Computed values

compound & space group & method & remark & magnetization M [μB per atom] \\
\hline
CsBaVS₄ & P2₁/m & DFT (PBE) & - & 0.0 \\
Ti₇Ru₂B₂ & Cmmm & r2SCAN meta-GGA & - & 0.0 \\
AcCuS₂ & P4/nmm & r2SCAN meta-GGA & - & 0.0 \\
Bi₂Sn₂TeCl₅ & R3̄m & r2SCAN+rVV10 & - & 0.0 \\
BaPt₃ZnAl₄ & Cmcm & DFT (PBEsol) & - & 0.0 \\
Zr₂V₃Co & P6₃/mmc & DFT (PBE) & - & 0.0 \\
Ag₂AuIn₅Bi & I4̄m2 & r2SCAN meta-GGA & - & 0.0 \\
K₆Po₂Te & P4/nmm & r2SCAN+rVV10 & - & 0.0 \\
Ti₃Pt₄Sb₄ & P4̄3m & r2SCAN meta-GGA & - & 0.0 \\
PtSiS & P2₁3 & r2SCAN meta-GGA & - & 0.0 \\
Eu₂GeS₄ & Ama2 & DFT (PBE) & - & 2.0 \\
Ca2MnTiO6 & P21/c & r2SCAN+U & - & 0.0 \\
Nd₂MgGe₂ & P4/mbm & DFT (PBE) & 4f moments left out & 0.0 \\
CoMnF₅ & C2/c & r2SCAN+U & - & 0.1 \\
Co₂MnWO₆ & R3 & r2SCAN+U & the magnetic order is undecided & 0.0 \\
K3LuBr6 & P-31c & r2SCAN+rVV10 & - & 0.0 \\